With r2SCAN meta-GGA, we obtain for monoclinic Hg2Ge2P3Sb [No. 5] a lowest optical phonon at the zone centre (negative if imaginary) of 30.45 cm⁻¹.
Calculations on La2Zn2AsSbO2 [P4mm] with r2SCAN meta-GGA yield a volume of 20.2 Å³ per atom.
Calculations on monoclinic CaPbGa2O5 [No. 8] with r2SCAN meta-GGA yield a transverse speed of sound in a polycrystal of 2.788 km/s and an elastic Debye temperature of 396.9 K.
With r2SCAN+D3(BJ), we obtain for tetragonal Ac2SeSBr2 [No. 115] a hole mass (harmonic mean over directions) of 0.821 m_e.